DFT results

Formula, System, Theory, Remark, Adsorption energy (negative if bound) [eV]
H2O2 adsorbed on bare rutile-phase SnO2(110), "coverage 0.78 per nm², intact", HSE06-D3//r2SCAN+rVV10, "depends on the slab's thickness; at best metastable, as a reacted form is lower in r2SCAN+rVV10", -1.52